r2SCAN meta-GGA predicts that BiAlO3 (P4mm) has an absolute value of the nuclear quadrupole coupling constant of aluminum of 0.170 MHz and a highest zero-field quadrupole resonance frequency of the Al nuclei of 0.051 MHz.
r2SCAN meta-GGA predicts that Sr3MgGe2O8 (No. 15) has an absolute value of the nuclear quadrupole coupling constant of germanium of 30.9 MHz and a highest zero-field quadrupole resonance frequency of the Ge nuclei of 4.94 MHz.
r2SCAN meta-GGA predicts that LaVO2(IO3)4·H2O (No. 4) has an absolute value of the nuclear quadrupole coupling constant of vanadium of 9.02 MHz and a highest zero-field quadrupole resonance frequency of the V nuclei of 1.83 MHz.
r2SCAN meta-GGA gives Pd2CuAu (No. 123) an absolute value of the nuclear quadrupole coupling constant of copper of 5.23 MHz and a highest zero-field quadrupole resonance frequency of the Cu nuclei of 2.61 MHz.